Within B3LYP-D4/C-PCM, the transition state in the aqueous cleavage of the Ge-Si bond of GeH2(SiH3)-SiH3 (a cluster model of SiGe) by HF2⁻ (4 further explicit waters, etchant at 1 mol/L, direct path with no adduct; at this point: Ge-F forms, Ge-Si breaks and H transfer) is found to have an interatomic distance r(Ge-Si) for the bond to the departing group of 3.257 angstrom, an imag. freq. (abs. value) of 158 cm^-1, an incipient Ge–F bond length of 1.874 angstrom and a forming bond–leaving group bond angle of 164 °. Within B3LYP-D4/C-PCM, the third transition structure of water cleaving the Ge-Si bond of GeH(SiH3)(OH)-SiH3 (SiGe cluster model) with help from H3PO4 in aqueous solution (3 further explicit waters, etchant at 1 mol/L, direct path with no adduct; at this point: 2 H transfers) is found to have an interatomic distance r(Ge-Si) for the bond to the departing group of 4.201 angstrom and an imag. freq. (abs. value) of 341 cm^-1. the intermediate in the aqueous cleavage of the Ge-Si bond of Ge(OH)F2-SiH3 (a cluster model of SiGe) by OH⁻ (3 further explicit waters, etchant at 1 mol/L, associative path; at this point: adduct) was studied in B3LYP-D4/C-PCM, where its interatomic distance r(Ge-Si) for the bond to the departing group equals 2.389 angstrom. the third transition state in the aqueous cleavage of the Ge-Si bond of Ge(SiH3)(OH)2-SiH3 (a cluster model of SiGe) by HF (6 further explicit waters, etchant at 1 mol/L, associative path; at this point: 2 H transfers) was studied in B3LYP-D4/C-PCM, where its interatomic distance r(Ge-Si) for the bond to the departing group equals 4.114 angstrom and its imag. freq. (abs. value) equals 1155 cm^-1. the aqueous-phase first transition state for Ge-Si bond cleavage of Ge(SiH3)3-SiH3, a SiGe cluster model, by OH⁻ in the presence of N(CH3)4⁺ (3 further explicit waters, etchant at 1 mol/L, its parts already together, direct path with no adduct; at this point: Ge-O forms and Ge-Si breaks) was studied in B3LYP-D4/C-PCM, where its interatomic distance r(Ge-Si) for the bond to the departing group equals 2.564 angstrom, its imag. freq. (abs. value) equals 71 cm^-1, its incipient Ge–O bond length equals 2.288 angstrom and its forming bond–leaving group bond angle equals 177 °. Within B3LYP-D4/C-PCM, the intermediate of Ge-Si bond oxidation by H2SO5 in water, computed on the Ge(OH)3-SiH3 cluster model of SiGe (3 further explicit waters, etchant at 1 mol/L, its parts already together, multistep oxidation; at this point: with the bond broken and nothing in its place) is found to have an interatomic distance r(Ge-Si) for the bond to the departing group of 6.140 angstrom. Within B3LYP-D4/C-PCM, the first transition state in the aqueous oxidation of the Ge-Si bond of Ge(OH)3-SiH3 (a cluster model of SiGe) by H2O2 with HF (3 further explicit waters, etchant at 1 mol/L, its parts already together, multistep oxidation; at this point: Si-F forms and 2 H transfers) is found to have an interatomic distance r(Ge-Si) for the bond to the departing group of 2.393 angstrom and an imag. freq. (abs. value) of 259 cm^-1. Within B3LYP-D4/C-PCM, the intermediate formed during Ge–Si scission of the SiGe model cluster Ge(SiH3)(OH)2-SiH3 by aqueous HF (2 further explicit waters, etchant at 1 mol/L, direct path with no adduct; at this point: with the bond broken and a new group on the center) is found to have an interatomic distance r(Ge-Si) for the bond to the departing group of 4.117 angstrom, a Ge–F bond distance (new bond) of 1.792 angstrom and an angle of the new bond relative to the bond to the leaving group of 127 °.